Calculations on a titanium substitutional on aluminum in Mg$_2$AgAlTe$_4$ in I$\bar{4}$2m (substitution level 1/5) with PBEsol+SOC yield a net spin moment of the cell of 1.003 μB, a largest spin moment on one atom of 0.876 μB and a largest orbital moment on one atom, in size of 0.023 μB. Calculations on Mg4AgIn5 in P4/mmm with HSE06 hybrid DFT yield a density of states within about 0.2 eV of the Fermi level of 0.300 states/eV per atom. Calculations on HfTiRu6C in F-43m with TPSS (remark: doubtful: it includes the strain energy of another functional's geometry) yield an energy of mixing from Hf2Ru6C and Ti2Ru6C in the Fm-3m structure of 9.658 meV/atom. Calculations on a gallium substitutional on zinc in BeZn$_3$S$_4$ in P$\bar{4}$3m (substitution level 1/12) with r²SCAN+rVV10 yield a net spin moment of the cell of 1 μB and a largest spin moment on one atom of 0.271 μB. Calculations on the neutral fluorine interstitial in GaB$_2$As$_2$Sb in Cm (supercell size: 30 atoms, reference: pure elements) with r2SCAN meta-GGA yield a formation energy of -2.16 eV. Calculations on a (100) film of LaPdGe2Si (about 11 Å thick (on the ordered crystal's own axes), with Pr for the outermost La) with PBEsol+DMFT yield a largest lasting moment of a d shell in the paramagnet of 0.021 μB, a largest instantaneous moment of a d shell of 0.780 μB and a mass enhancement of the quasiparticles of 1.003. Calculations on the (010) surface plane of Hf$_5$ZrRu$_6$ in Cmmm (20.5 Å thick film) with GAM yield a work function of 4.12 eV. With r²SCAN+rVV10, we obtain for a neutral Ti-on-Mo antisite (next to 3 Co, 10 Mo and 1 Ti) in TiMo6Co in C2/m (24-atom cell, from the pure elements) (remark: doubtful: it includes the strain energy of another functional's geometry) a formation energy of -0.77 eV. Calculations on a zirconium substitutional on scandium in Sc$_2$Ru$_3$Ni in R$\bar{3}$m (substitution level 1/8) with r²SCAN+rVV10 yield a substitution energy of 0.08 eV. With DFT (PBEsol), we obtain for a (10-10) film of Hf3RhCo2Al3 (about 12 Å thick (on the ordered crystal's own axes), with Nb for the outermost Hf) a work function of 4.32 eV. Calculations on a sheet of Li2HOCl in P4mm (5 layers) with r²SCAN+D3(BJ) yield a calculated band gap of 0.00 eV. Calculations on C-type Er$_2$Si$_2$O$_7$ with HISS yield a net magnetic moment of 0.55 μB per atom. Calculations on a neutral cadmium monovacancy (site 4 of 6) in ordered Cd$_{0.75}$Hg$_{0.25}$S in P1 (supercell size: 32 atoms, reference: pure elements) with PET-OMat-S (machine-learned potential) yield a formation energy of 3.74 eV. Calculations on the (001) surface plane of rock salt GaTe (17.4 Å thick film) with PET-MAD-S 1.6 (machine-learned potential) yield a surface energy of 0.24 J/m². With DFT (PBEsol), we obtain for the (010) surface plane of TiIrO$_4$ in Pmn2$_1$ (9.1 Å thick film) a surface energy of 1.00 J/m². With HSE06 hybrid DFT, we obtain for the (100) surface plane of trirutile WV$_2$O$_6$ (7.0 Å thick film) (remark: doubtful: the run may have ended in a false, metastable or unconverged electronic or spin state) a calculated band gap of 0.28 eV. Calculations on In2Sn in C2/m with DFT (PBEsol) yield a volume of 25.9 Å³ per atom. Calculations on a niobium substitutional on scandium in ScCu$_5$Sn$_2$ in P4/mmm (substitution level 1/4) with r2SCAN meta-GGA yield a density of states within about 0.4 eV of the Fermi level of 0.291 states/eV per atom. With optB86b-vdW+SOC, we obtain for Mn substituting for Si in β-MoSi2 in P6222 (1 in 18) (remark: doubtful: the moment doesn't fit the electron count, so bands are partly filled on this k-mesh) a net spin moment of the cell of 3.7 μB, a largest spin moment on one atom of 3.116 μB and a largest orbital moment on one atom, in size of 0.034 μB. With r2SCAN meta-GGA, we obtain for Ti$_6$Pt$_7$Al$_{16}$ in Fm$\bar{3}$m a formation energy of -0.89 eV per atom. Calculations on a bismuth substitutional on vanadium (site 2 of 3) in V$_3$SnO$_8$ in P2 (substitution level 1/6) with DFT (PBEsol) yield a density of states within about 0.4 eV of the Fermi level of 0.394 states/eV per atom, a spin polarisation near the Fermi level of 72.71 %, a net spin moment of the cell of 3.999 μB and a largest spin moment on one atom of 1.149 μB. Calculations on the (010) surface of Sc6Se5S in C2/m (5.7 Å film) with r²SCAN+D3(BJ) yield a work function of 2.98 eV. Calculations on In substituting for Au in HfZr2PtAu2Al3 in Amm2 (1 in 8) with r2SCAN meta-GGA yield a density of states within about 0.4 eV of the Fermi level of 0.339 states/eV per atom. With DFT (PBEsol), we obtain for PtCuPS$_2$ in Cmc2$_1$ a lattice constant a of 3.680 Å, a lattice constant b of 15.50 Å and a lattice constant c of 5.693 Å.